Simulation summary

Calculations on a (11-20)-oriented ZrCuSn surface (space group P-6m2, #187) (t_film = 8.8 Å) with SCAN+rVV10 yield a density of states N(E) averaged over approximately EF ± 0.2 eV of 0.548 states/eV per atom.
Calculations on InGaAl4As6 (space group Cm, #8) with GAM yield an electron effective mass of 0.06 mₑ.